Crystal & Symmetry & Functional & Remark & Result & lab value \\
\hline
cubic strontium oxide & I-43d, #220 & DFT (r2SCAN) & - & electronic permittivity by r2SCAN 3.33 & SrO (Fm-3m): electronic permittivity = 3.31 (square of refractive index) \\
orthorhombic VAgLi2O4 & Pmn21, #31 & HSEsol & - & formation energy -2.03 eV per atom & - \\
trigonal MoTa2N5 & P321, #150 & DFT (r2SCAN) & the magnetic order is undecided & net magnetic moment 0.05 μB per atom & - \\
monoclinic TiGe3 & C2/c, #15 & DFT (r2SCAN) & - & density 5.91 g/cm³; energy above competing phases 91 meV/atom; cohesive energy 4.32 eV/atom; states at Fermi level 0.27 per eV per atom & - \\
cubic Nb4P3 & I-43d, #220 & DFT (r2SCAN) & - & density 7.03 g/cm³; energy above competing phases 132 meV/atom; cohesive energy 6.03 eV/atom; states at Fermi level 0.45 per eV per atom & - \\
tetragonal ScSrO & P4/nmm, #129 & DFT (r2SCAN) & - & volume 26.6 Å³ per atom & - \\
monoclinic gallium phosphate & P21, #4 & DFT (r2SCAN) & - & density 3.37 g/cm³; energy above competing phases 210 meV/atom; cohesive energy 5.03 eV/atom & GaPO4 (α-quartz homeotype, P3121): density = 3.57 g/cm³ (single crystal, 298 K) \\
hexagonal TiMnTe2 & P63/mmc, #194 & r²SCAN+rVV10 & - & volume 23.2 Å³ per atom & - \\